Simulation summary

Si–a-Al0.6Ba0.4O1.3 interface by dielectric-dependent PBE0 (remark: a learned potential made the glass; this method failed its lab check) => theoretical band gap of the dielectric 6.029 eV
Si–a-Ga0.7La0.3O1.5 interface by dielectric-dependent PBE0 (remark: a learned potential made the glass; this method failed its lab check) => theoretical band gap of the dielectric 5.065 eV